DFT results

BaBi₂HfO₆ (R3) by DFT (PBEsol) (remark: doubtful) → hole mass (harmonic mean over directions) 1.709 m_e
zinc selenide (P4₂/mnm), (100) in-plane biaxial strain of +1.5%, no out-of-plane cell relaxation by DFT (PBEsol) → hole mass (harmonic mean over directions) 0.329 m_e, energy relative to the unstrained cell 4.106 meV/atom, mean in-plane stress, positive in tension 1.994 GPa; vs observed: unstrained ZnSe (zincblende, F-43m): hole mass 0.6 m_e (300 K)
Pb₄S₃Se (Amm2) by LMBJ (remark: doubtful) → hole mass (harmonic mean over directions) 0.324 m_e
Sr₃Ga₂As₄ (C2/c), (100) in-plane biaxial strain of +1.6%, no out-of-plane cell relaxation by DFT (r2SCAN) → hole mass (harmonic mean over directions) 0.264 m_e, energy relative to the unstrained cell 4.559 meV/atom, mean in-plane stress, positive in tension 1.728 GPa
TiRuFeGe (F4̄3m) by r2SCAN+rVV10 → hole mass (harmonic mean over directions) 0.253 m_e, median energy of the optical transitions 2.684 eV
SrCa₂MoN₄ (Pmn2₁) by DFT (PBEsol) (remark: doubtful) → hole mass (harmonic mean over directions) 1.704 m_e
C₄H₄O₂ (P1̄), at 2 GPa by GLLB-SC → hole mass (harmonic mean over directions) 2.928 m_e
lead(II) bromide (R3̄m) by rev-vdW-DF2 (remark: doubtful) → hole mass (harmonic mean over directions) 0.928 m_e
hafnium silicate (Cmmm), using the TiSiO₄ cell parameters by mBJ → hole mass (harmonic mean over directions) 1.880 m_e
PbAg2S2 (I41/amd) by DFT (r2SCAN) → hole mass (harmonic mean over directions) 0.313 m_e
wurtzite-stannite MgCu₂SiS₄, +1.5% isotropic strain within the (100) plane by DFT (PBEsol) → hole mass (harmonic mean over directions) 0.765 m_e, energy relative to the unstrained cell 3.037 meV/atom, mean in-plane stress, positive in tension 1.833 GPa
Cs₂InI₅ (P4/mmm) by r2SCAN+SOC → hole mass (harmonic mean over directions) 0.924 m_e
LiVRhTl (F-43m) by DFT-LDA → hole mass (harmonic mean over directions) 0.285 m_e
CdZn₄S₂Se₃ (Imm2) by PBEsol+D3(BJ) → hole mass (harmonic mean over directions) 0.306 m_e
B2 barium oxide by DFT (r2SCAN) → hole mass (harmonic mean over directions) 0.940 m_e
manganese(II) pyrophosphate (P2₁/c) by DFT (PBEsol) → hole mass (harmonic mean over directions) 1.606 m_e, largest spin moment on one atom 4.510 μB
In2Si2O7 (Fd-3m), -1% biaxial strain in the (001) plane by DFT (PBEsol) (remark: doubtful) → hole mass (harmonic mean over directions) 1.563 m_e
KTaI₆ (C2/m) by rev-vdW-DF2 → hole mass (harmonic mean over directions) 1.200 m_e
CaN6 (Fddd), -2.4% biaxial strain in the (100) plane by LMBJ (remark: doubtful) → hole mass (harmonic mean over directions) 4.015 m_e
La2AlGaO6 (R-3) by DFT (PBEsol) (remark: doubtful) → hole mass (harmonic mean over directions) 1.615 m_e
wolframite-type magnesium tungstate, -1.5% strain applied along the [010] axis by hybrid DFT (HSE06) (remark: doubtful) → hole mass (harmonic mean over directions) 2.249 m_e
beta-beryllium oxide by WC → hole mass (harmonic mean over directions) 1.189 m_e, median energy of the optical transitions 13.59 eV
gold(III) chloride (P2₁/c), +1% isotropic strain within the (001) plane by r2SCAN+D3(BJ) (remark: doubtful) → hole mass (harmonic mean over directions) 2.429 m_e
SnGe₃O₆ (R3) by rev-vdW-DF2 (remark: doubtful: two programs disagree under rev-vdW-DF2) → hole mass (harmonic mean over directions) 1.100 m_e